Calculated properties

We ran TM on ScZrCuZn (P4mm) and found that its net spin moment is 0.14 μ_B/atom.
When ordered Mg0.75Zn0.25O (Pmm2) (+1.5% biaxial strain parallel to (001)) is calculated with PET-OMat-S (machine-learned potential), the average κL at 300 K is 17.89 W/(m·K) and the isotropic average of the lattice thermal conductivity tensor at 300 K in the absence of isotopic disorder is 18.39 W/(m·K).
When LuPd4In (F-43m) is calculated with r2SCAN, the crystal density is 11.26 g/cc, the mean nearest-neighbour distance is 2.800 angstrom, the unit-cell edge length a is 7.502 angstrom and the mean distance d_avg of the 6 nearest atoms from the Pd site is 2.652 angstrom.
We ran MS2 on Ga3Rh2CuSc3 (P-62m) and found that its computed band gap is 0.00 eV.